First-principles data

compound & case & method & remark & result \\
\hline
Langmuir–Hinshelwood step N2H4* + I* → NH2NH* + HI* on the (321) surface of Mo precovered with 5.4 I per nm² & supercell area of 1.11 nm² & harmonic transition-state theory on RPBE//rev-vdW-DF2 & the layer rearranges into a higher form than its reference, and a lower one may exist & log10 of the forward rate coefficient in s⁻¹ per surface site at 200 °C, for unit coverages of the reactants 4.4; log10 of the forward rate coefficient in s⁻¹ per surface site at 300 °C, for unit coverages of the reactants 5.9; log10 of the forward rate coefficient in s⁻¹ per surface site at 400 °C, for unit coverages of the reactants 7.1; log10 of the reverse rate constant in s⁻¹ at 300 °C, per site at unit coverages 8.6 \\
decomposition of AlH(CH3)2* to Al(CH3)2* + H* over Al/Sc-terminated Al3Sc(111) in the presence of coadsorbed CH3 (8.6 nm⁻²) & supercell area of 1.16 nm² & harmonic transition-state theory on optB88-vdW//rev-vdW-DF2 & the same calculation in rev-vdW-DF2 missed its lab check on clean surfaces' barriers & log10 k_fwd (s⁻¹) at 200 °C 0.6; log10 k_fwd (s⁻¹) at 300 °C 2.6; log10 k_fwd (s⁻¹) at 400 °C 3.9; log10 of the reverse rate constant in s⁻¹ at 300 °C, per site at unit coverages 4.0; log10 of the reactive uptake coefficient at 300 °C, excluding site blocking by the layer -8.4 \\
splitting of AlH(CH3)2* into AlH(CH3)* and CH3* on the aluminum-terminated (110) face of Al3Ta already carrying 7.2 adsorbed bromine atoms per square nanometer & supercell area of 1.4 nm² & harmonic transition-state theory on RPBE//rev-vdW-DF2 & the surface itself rearranges; the layer rearranges into a lower form than its reference; the layer has a lower arrangement that the search missed; counts from the reactant's rearranged layer; the top may be too high, as its layer is in a higher form than the reactant's; may include a further rebuilding of the surface & log10 k_fwd (s⁻¹) at 200 °C 0.7; log10 k_fwd (s⁻¹) at 300 °C 2.6; log10 k_fwd (s⁻¹) at 400 °C 3.9 \\
the reaction cyclo[C(CH2CH3)(SiCl2)CHCHCHCH]* → cyclo[C(CH2CH3)(SiCl)CHCHCHCH]* + Cl* on Co/Si-terminated CoSi2(110) & - & harmonic transition-state theory on rev-vdW-DF2 & this method missed its lab check on barriers & log10 k_fwd (s⁻¹) at 200 °C 10.5; log10 k_fwd (s⁻¹) at 300 °C 10.9; log10 k_fwd (s⁻¹) at 400 °C 11.2; log10 of the reverse rate constant in s⁻¹ at 300 °C, per site at unit coverages 10.1 \\
reaction Ir(EtCp)* + O* → Ir(cyclo[C(CH2CH2)CHCHCHCH])* + OH* on Ir(100) & - & harmonic transition-state theory on RPBE//rev-vdW-DF2 & - & log10 of the forward rate coefficient in s⁻¹ per surface site at 200 °C, for unit coverages of the reactants -2.4; log10 of the forward rate coefficient in s⁻¹ per surface site at 300 °C, for unit coverages of the reactants 0.1; log10 of the forward rate coefficient in s⁻¹ per surface site at 400 °C, for unit coverages of the reactants 1.8 \\
loss of one Cl atom from adsorbed Al(CH2CHCH2)Cl2 to the surface, forming Al(CH2CHCH2)Cl* and Cl*, on Al-terminated Ni2Al3(10-11) & - & harmonic transition-state theory on optB88-vdW//rev-vdW-DF2 & the same calculation in rev-vdW-DF2 missed its lab check on barriers & log10 k_fwd (s⁻¹) at 200 °C 12.0; log10 k_fwd (s⁻¹) at 300 °C 12.1; log10 k_fwd (s⁻¹) at 400 °C 12.2; log10 of the reverse rate constant in s⁻¹ at 300 °C, per site at unit coverages 8.8; log10 of the reactive uptake coefficient per gas-surface collision at T = 300 °C 0.0 \\
C2H2* → CHC* + H* on Al-precovered Al/Rh-terminated RhAl(110) (15.8 Al/nm²) & supercell area of 1.01 nm² & harmonic transition-state theory on rev-vdW-DF2 & this method missed its lab check on clean surfaces' barriers; the surface itself rearranges & log10 k_fwd (s⁻¹) at 200 °C -3.6; log10 k_fwd (s⁻¹) at 300 °C -0.6; log10 k_fwd (s⁻¹) at 400 °C 1.4; log10 of the reactive uptake coefficient per gas-surface collision at T = 300 °C -0.6 \\
SiI2OCH3* scission to SiIOCH3* + I* on Si-terminated ZrSi2 (021) (axis convention c < a < b) & - & harmonic transition-state theory on optB88-vdW//rev-vdW-DF2 & the same calculation in rev-vdW-DF2 missed its lab check on barriers & log10 k_fwd (s⁻¹) at 200 °C 10.3; log10 k_fwd (s⁻¹) at 300 °C 10.7; log10 k_fwd (s⁻¹) at 400 °C 11.1; log10 of the reverse rate constant in s⁻¹ at 300 °C, per site at unit coverages 5.2 \\